Calculated properties

half-Heusler ScNiSb (F4̄3m) by r2SCAN → maximum e33 over all directions 0.04 C/m2, longitudinal piezoelectric d constant maximised over direction 0.3 pC/N, highest piezoelectric d constant for shear deformation 0.5 pC/N, magnitude of the hydrostatic piezoelectric strain constant 0.0 pC/N, longitudinal g_max 1.6 mV m/N, maximum piezoelectric coupling k² for the thickness mode 0.0 %
CaZnGe₂N₄ (I4̄) by r2SCAN → rms atomic displacement of calcium per Cartesian direction at 298 K 0.100 Å, rms atomic displacement of zinc per Cartesian direction at 298 K 0.085 Å, rms atomic displacement of germanium per Cartesian direction at 298 K 0.064 Å, rms atomic displacement of nitrogen per Cartesian direction at 298 K 0.079 Å
monoclinic lithium metastannate (C2/c) by r2SCAN → rms displacement of Li along the a axis at 298 K 0.155 Å, square root of the b-axis mean-square displacement of Li at 298 K 0.168 Å, rms thermal displacement of Li atoms parallel to c at 298 K 0.142 Å, rms displacement of Sn along the a axis at 298 K 0.062 Å, square root of the b-axis mean-square displacement of Sn at 298 K 0.062 Å, rms thermal displacement of Sn atoms parallel to c at 298 K 0.076 Å
CuAlCr₄Se₈ (F4̄3m) by r2SCAN and HSE06 → maximum polar-mode LO frequency ωLO 353 1/cm